amorphous InGaZnO4 with 6.9 OH per nm², C atom (in C2H5Ga; bonded to 3 H and C) of the adsorbed product of the step O-H* + O-GaEt2* → (O)2GaEt* + C2H6 (earlier: GaEt3 binds at O-H and loses Et as C2H6), coverage 0.86 per nm²; PBEsol ΔSCF on r²SCAN+rVV10 geometries (remark: not checked against measurements; one small patch, and a learned potential made the glass; the surface is metastable, as it has a lower form; the product may have lower forms); C 1s core-level shift with respect to C bound to 3 H and one C in gas-phase triethylgallium: -1.03 eV
amorphous SiO2 with 2.1 OSiMe3 and 2.1 OH per nm², C atom (in C11H20O2; bonded to 2 C and O) of reacted 2,2,6,6-tetramethyl-3,5-heptanedione (enol) (turned into C12H23O2 (with CH3 from the slab, on Si)), coverage 0.69 per nm²; HSE06 ΔSCF on r²SCAN+rVV10 geometries (remark: not checked against measurements; one small patch, and a learned potential made the glass; the surface is metastable, as it has a lower form; other products may be lower); core-level C 1s binding-energy shift (relative to C bonded to O and 2 C in gaseous Hthd, 1.32, 1.37 and 1.51 Å from its heavy neighbours): -1.74 eV
hydroxylated monoclinic ZrO2(-111) surface (4.5 bridging OH/nm²), C atom (bonded to 2 O and C, and to O of the surface) of intact adsorbed CF3COOH, surface concentration Γ = 0.75 nm⁻²; HSE06 ΔSCF on r²SCAN+rVV10 geometries (remark: not checked against measurements; at best metastable, as a reacted form is lower; a bond of the surface opens); C 1s binding energy minus that of C bonded to 2 O and C in gaseous CF3COOH: -2.31 eV
fluorinated bixbyite Y2O3(111), with 3.1 bridging F per nm², C atom (in C5H7O2; bonded to H and 2 C) of reacted acetylacetone (enol) (split into C5H7O2 (on Y) and H (on O)), coverage 0.52 per nm²; r²SCAN ΔSCF on r²SCAN+rVV10 geometries (remark: not checked against measurements; other products may be lower); ΔBE(C 1s) vs. C bonded to H and 2 C in Hacac(g): -1.03 eV; initial-state part of the C 1s shift (relative to C bonded to H and 2 C in gaseous Hacac): 0.10 eV; final-state (screening) part of the C 1s shift (relative to C bonded to H and 2 C in gaseous Hacac): -1.13 eV
clean silicon (111) surface with its 2×2 adatom–rest-atom reconstruction, C atom (bonded to 2 C and O) of intact adsorbed acetylacetone (enol), surface concentration Γ = 0.65 nm⁻²; HSE06 ΔSCF on r²SCAN+rVV10 geometries (remark: not checked against measurements; the real surface's full reconstruction is left out; at best metastable, as a reacted form is lower; less sure, as electrons probably drifted into a level that the hole pulls down); C 1s core-level shift relative to C bonded to O and 2 C in gas-phase Hacac (heavy-atom neighbors at 1.31, 1.38 and 1.49 Å): -2.26 eV
am-Al2O3 with a surface OH concentration of 7.2 per nm², C atom (in a molecule with no bond to the surface; bonded to H, 2 C and Hf; one of 10 alike) of intact adsorbed HfCp2Me2, surface concentration Γ = 0.90 nm⁻²; r²SCAN ΔSCF on r²SCAN+rVV10 geometries (remark: not checked against measurements; one small patch, and a learned potential made the glass; the surface is metastable, as it has a lower form); core-level C 1s binding-energy shift (relative to C bonded to H, 2 C and Hf in gaseous HfCp2Me2): -0.86 eV; initial-state part of the C 1s shift (relative to C bonded to H, 2 C and Hf in gaseous HfCp2Me2): -0.06 eV; final-state (screening) part of the C 1s shift (relative to C bonded to H, 2 C and Hf in gaseous HfCp2Me2): -0.80 eV
Mo(110)-(2×1)-O (θ = 1/2, 3-fold hollow sites), C atom (in C4H10AlO; bonded to 3 H and Al) of reacted AlMe2(OiPr) (split into C4H10AlO (on Mo and O) and CH3 (on Mo)), surface concentration Γ = 0.89 nm⁻²; r²SCAN ΔSCF on r²SCAN+rVV10 geometries (remark: not checked against measurements; other products may be lower; the hole is probably overscreened in this small cell); ΔBE (C 1s, adsorbate-free surface WF added) vs. C bonded to 3 H and Al in the gas-phase DMAI monomer, AlMe2(OiPr): -0.20 eV
bare W(110), C atom (bonded to H and 2 C, and to 3 W of the surface) of intact adsorbed (benzene)(1,3-cyclohexadiene)ruthenium, coverage 0.88 per nm²; RPBE ΔSCF on r²SCAN+rVV10 geometries (remark: not checked against measurements; partly dissociated, with a bond stretched by over 18%); core-level C 1s binding-energy shift (relative to C bonded to H, 2 C and Ru in gaseous Ru(C6H6)(chd), a mean over 6 such atoms, after adding the adsorbate-free surface's work function): -0.76 eV
pristine tantalum (110) substrate, C atom (in C8H10O2Ru; bonded to 2 H, C and Ru; one of 2 alike) of the adsorbed product of the step Ru(dmbd)(CO)3 → Ru(dmbd)(CO)2* + CO* (dmbd = 2,3-dimethylbutadiene), surface concentration Γ = 0.81 nm⁻²; r²SCAN ΔSCF on r²SCAN+rVV10 geometries (remark: not checked against measurements; the product may have lower forms); core-level C 1s binding-energy shift (relative to C bonded to 2 H, C and Ru in gaseous Ru(dmbd)(CO)3, after adding the adsorbate-free surface's work function): -1.59 eV; initial-state part of the C 1s shift (relative to C bonded to 2 H, C and Ru in gaseous Ru(dmbd)(CO)3, after adding the adsorbate-free surface's work function): 0.57 eV
SiO2-covered 4H-SiC(1-100), C atom (bonded to 1 C at 1.34 Å and 3 Si at 1.96 to 1.99 Å; bonded to the added C; 0.2 Å into the 4H-SiC from the interface) at interstitial C (charge +1; spin moment 1 μB; 1.1 Å into the amorphous SiO2 from the interface) in a stack; HSE06 ΔSCF (remark: atoms' shifts narrowly missed their lab check; one small model of the interface; the mean of any spin-split line; includes a wider rearrangement of the stack; atoms move off their sites); C 1s core-level shift relative to the mean binding energy inside defect-free 4H-SiC: 2.84 eV
4H-carborundum, S on the C site complexed with Si on the C site, 4H polytype, charge 0, on the C site with 4 Si at 1.88 to 1.90 Å and the C site with 4 Si at 1.89 Å, atom: C with 4 Si at 1.84 to 1.90 Å, 3.2 Å from the defect; r²SCAN ΔSCF (remark: such values missed their lab check); C 1s binding energy shift with respect to the corresponding site in the pristine bulk: 0.32 eV; C 1s core-level shift with respect to the site-averaged pristine bulk value: 0.29 eV; C 1s initial-state CLS vs. the equivalent site in defect-free bulk: 0.35 eV; final-state term of the C 1s CLS (referenced to the equivalent site in the defect-free bulk): -0.03 eV
Ru(0001), with a quarter layer of O in hcp hollows (2×2), C atom (bonded to 2 F, and to 2 Ru of the surface) of intact adsorbed CF2, coverage 0.99 per nm²; r²SCAN ΔSCF on r²SCAN+rVV10 geometries (remark: not checked against measurements; at best metastable, as a reacted form is lower); EB(C 1s) + Φ(adsorbate-free surface) − EB(C 1s of C bonded to 2 F in gas-phase CF2): -6.27 eV; carbon 1s chemical shift (initial-state part, relative to carbon bonded to 2 F in CF2 vapour, after adding the work function of the surface without adsorbates): -0.44 eV; final-state (FS) term of the C 1s CLS (ref. C bound to 2 F in CF2 gas, adsorbate-free surface WF added): -5.83 eV
hydroxylated wurtzite ZnO(0001) (5.6 bridging OH/nm²), C atom (bonded to H and 2 C) of intact adsorbed hexafluoroacetylacetone (enol), surface concentration Γ = 0.92 nm⁻²; HSE06 ΔSCF on r²SCAN+rVV10 geometries (remark: not checked against measurements; the slab has an unscreened polarization field; a bond of the surface opens); C 1s binding energy shift vs. C bound to H and 2 C in gaseous hexafluoroacetylacetone: -4.42 eV
adsorbate-free β-Si3N4(10-10), C atom (in C3H9Si; bonded to 3 H and Si; C-Si 1.86 Å; one of 2 alike) of reacted SiMe3Cl (split into C3H9Si (on N) and Cl (on Si)), surface concentration Γ = 0.76 nm⁻²; PBEsol ΔSCF on r²SCAN+rVV10 geometries (remark: not checked against measurements; other products may be lower); C 1s CLS (ref.: C bonded to 3 H and 1 Si in gas-phase TMSCl): -1.21 eV
hydroxylated monoclinic HfO2(-111), with 2.3 terminal OH and 2.3 bridging OH per nm², C atom (in C4H11O3Si; bonded to 3 H and C; one of 2 alike) of the adsorbed product of the step O-Si(OEt)3* + H2O → O-Si(OH)(OEt)2* + EtOH (earlier: Si(OEt)4 binds at O-H and loses OEt as EtOH), coverage 0.76 per nm²; r²SCAN ΔSCF on r²SCAN+rVV10 geometries (remark: not checked against measurements; the product may have lower forms); C 1s XPS binding-energy shift relative to C bonded to 3 H and C in gaseous TEOS: -0.73 eV; initial-state part of the C 1s shift (relative to C bonded to 3 H and C in gaseous Si(OEt)4): 0.19 eV; final-state (screening) part of the C 1s shift (relative to C bonded to 3 H and C in gaseous Si(OEt)4): -0.92 eV
pristine platinum (111) substrate, C atom (in C3H9Si; bonded to 3 H and Si; one of 3 alike) of reacted SiHMe3 (split into C3H9Si (on Pt) and H (on Pt)), surface concentration Γ = 0.94 nm⁻²; RPBE ΔSCF on r²SCAN+rVV10 geometries (remark: not checked against measurements; other products may be lower); core-level C 1s binding-energy shift (relative to C bonded to 3 H and Si in gaseous SiHMe3, after adding the adsorbate-free surface's work function): -1.29 eV
bare Al(111), C atom (in C5H5; bonded to H and 2 C, and to Al of the surface) of the adsorbed product of the step RuCp2 → Ru(C5H5)* + C5H5*, coverage 0.91 per nm²; r²SCAN ΔSCF on r²SCAN+rVV10 geometries (remark: not checked against measurements; the product may have lower forms); C 1s CLS (reference: C bonded to H, 2 C and Ru in RuCp2 gas, adsorbate-free surface WF added): -1.76 eV; initial-state part of the C 1s shift (relative to C bonded to H, 2 C and Ru in gaseous RuCp2, after adding the adsorbate-free surface's work function): 0.38 eV; final-state (screening) part of the C 1s shift (relative to C bonded to H, 2 C and Ru in gaseous RuCp2, after adding the adsorbate-free surface's work function): -2.14 eV
bare θ-TaN(0001), ending in Ta, C atom (in CH3; bonded to 3 H, and to 3 Ta of the surface) of reacted SiMe3Cl (split into C2H6Si (on Ta), CH3 (on Ta) and Cl (on Ta)), surface concentration Γ = 1.12 nm⁻²; r²SCAN ΔSCF on r²SCAN+rVV10 geometries (remark: not checked against measurements; the surface is metastable, as it has a lower form; other products may be lower); vacuum-referenced C 1s binding-energy shift (work function of the adsorbate-free surface added) vs. C bonded to 3 H and Si in gas-phase trimethylsilyl chloride: -0.65 eV; initial-state part of the C 1s shift (relative to C bonded to 3 H and Si in gaseous SiMe3Cl, after adding the adsorbate-free surface's work function): 2.62 eV; final-state (screening) part of the C 1s shift (relative to C bonded to 3 H and Si in gaseous SiMe3Cl, after adding the adsorbate-free surface's work function): -3.27 eV
p(2×2) asymmetric-dimer phase of clean Si0.5Ge0.5(100), C atom (bonded to 2 C and N) of intact adsorbed aniline, surface concentration Γ = 0.82 nm⁻²; r²SCAN ΔSCF on r²SCAN+rVV10 geometries (remark: not checked against measurements; one random arrangement of the alloy; less sure, as electrons probably drifted into a level that the hole pulls down); shift in carbon 1s binding energy from that of carbon bonded to nitrogen and 2 carbon atoms in aniline vapour: 0.00 eV; final-state (screening) part of the C 1s shift (relative to C bonded to N and 2 C in gaseous aniline): -1.73 eV
pristine TiN (100) facet, C atom (bonded to 3 H and Si; one of 2 alike) of intact adsorbed SiMe2Cl2, surface concentration Γ = 0.86 nm⁻²; r²SCAN ΔSCF on r²SCAN+rVV10 geometries (remark: not checked against measurements; partly dissociated, with a bond stretched by over 18%; at best metastable, as a reacted form is lower); core-level C 1s binding-energy shift (relative to C bonded to 3 H and Si in gaseous SiMe2Cl2, after adding the adsorbate-free surface's work function): -2.73 eV; initial-state part of the C 1s shift (relative to C bonded to 3 H and Si in gaseous SiMe2Cl2, after adding the adsorbate-free surface's work function): -0.66 eV; final-state (screening) part of the C 1s shift (relative to C bonded to 3 H and Si in gaseous SiMe2Cl2, after adding the adsorbate-free surface's work function): -2.07 eV
hydroxylated hexagonal La2O3(0001), with 10.0 OH per nm², C atom (bonded to H, O and 2 C) of intact adsorbed iPrOH, coverage 0.83 per nm²; r²SCAN ΔSCF on r²SCAN+rVV10 geometries (remark: not checked against measurements; one of several forms of this termination; the surface is metastable, as it has a lower form; a little less sure, as it converged slowly); core-level shift of C 1s relative to C bonded to H, O and 2 C in gaseous iPrOH: -1.44 eV; final-state (screening) part of the C 1s shift (relative to C bonded to H, O and 2 C in gaseous iPrOH): -1.27 eV
pristine GaAs (110) facet, C atom (bonded to 3 H and N; C-N 1.47 Å; one of 2 alike) of intact adsorbed Sn(NMe2)4, surface concentration Γ = 0.74 nm⁻²; r²SCAN ΔSCF on r²SCAN+rVV10 geometries (remark: not checked against measurements; partly dissociated, with a bond stretched by over 18%); C 1s binding energy shift with respect to C bound to 3 H and one N in gas-phase TDMASn: -0.87 eV; initial-state contribution to the C 1s core-level shift relative to C bonded to 3 H and N in gas-phase Sn(NMe2)4: 0.88 eV; ΔEFS(C 1s) relative to C bonded to 3 H and N in gaseous Sn(NMe2)4: -1.75 eV
pristine NiSi(010) in the Pnma setting with b as the smallest lattice parameter, C atom (bonded to 3 H and Si; one of 3 alike) of intact adsorbed SiMe3(NMe2), surface concentration Γ = 0.89 nm⁻²; r²SCAN ΔSCF on r²SCAN+rVV10 geometries (remark: not checked against measurements; the thin slab distorts; the surface is metastable, as it has a lower form); core-level C 1s binding-energy shift (relative to C bonded to 3 H and Si in gaseous SiMe3(NMe2), after adding the adsorbate-free surface's work function): -0.45 eV
OH/H-terminated Ge(100)-(2×1) (one of each per dimer, all OH on the same side of the dimer row), C atom (in C5H5Mg; bonded to H, 2 C and Mg; one of 5 alike) of the adsorbed product of the step O-H* + MgCp2 → O-Mg(C5H5)* + CpH, surface concentration Γ = 0.78 nm⁻²; r²SCAN ΔSCF on r²SCAN+rVV10 geometries (remark: not checked against measurements; the product may have lower forms); shift in carbon 1s binding energy from that of carbon bonded to H, 2 C and Mg in gaseous bis(cyclopentadienyl)magnesium: -1.36 eV; initial-state C 1s CLS vs. C bonded to H, 2 C and Mg in gas-phase MgCp2: -0.16 eV; final-state (screening) contribution to the C 1s binding-energy shift relative to C bonded to H, 2 C and Mg in gaseous MgCp2: -1.20 eV